Computed values

[r2SCAN] BaAuH3 (Pm-3m): mass per unit volume = 8.28 g/cm³, crystal binding energy relative to isolated atoms = 2.87 eV atom⁻¹, electronic DOS g(EF) = 0.147 per eV per atom
[PBEsol] CuAu₅ (P4/mmm, No. 123): ω_log = 9.2 meV, λ × mean-squared phonon energy = 24 meV²
[r2SCAN+rVV10] KCaI₃ (Pnma, No. 62): formation energy per atom = -1.79 eV atom⁻¹
[linear response in PBEsol] Tc₂Be (I4/mcm, No. 140): electron-phonon coupling constant = 0.49